Calculated properties

An O atom (in C6H17N2OZr; bonded to H and Zr, and to La of the surface; accepting an H bond from O) of the adsorbed product of the step O-Zr(NEtMe)3* + H2O → O-Zr(NEtMe)2(OH)* + HNEtMe (earlier: Zr(NEtMe)4 binds at O-H and loses NEtMe as HNEtMe) on La₂O₃(0001) (hexagonal, hydroxylated, 10.0 OH/nm²) (adsorbed at a surface density of 0.83 × 10¹⁴ per cm²) was studied in r2SCAN ΔSCF on r2SCAN+rVV10 geometries (remark: not checked against measurements; one of several forms of this termination; the surface is metastable, as it has a lower form; the product may have lower forms), where its O 1s initial-state shift vs. O bound to 2 H in H₂O(g) equals -1.55 eV. An O atom (in HO2; bonded to O, and to Ga of the surface) of reacted H2O2 (split into HO2 (on Ga) and H (on N)) on clean (10-10) surface of GaN (adsorbed at a surface density of 1.01 × 10¹⁴ per cm²) was studied in r2SCAN ΔSCF on r2SCAN+rVV10 geometries (remark: not checked against measurements; other products may be lower), where its ΔEIS(O 1s) relative to O bonded to H and O in gaseous H₂O₂ equals -0.60 eV. Within r2SCAN ΔSCF on r2SCAN+rVV10 geometries, an O atom (bonded to O, and to 2 Hf of the surface) of intact adsorbed O3 on pristine monoclinic HfO₂(001) (adsorbed at a surface density of 0.95 × 10¹⁴ per cm²) (remark: its lab check passed, but had no case like this; the surface is metastable, as it has a lower form; at best metastable, as a reacted form is lower; a bond of the surface opens) is found to have an initial-state O 1s chemical shift referenced to the substrate signal of 1.48 eV.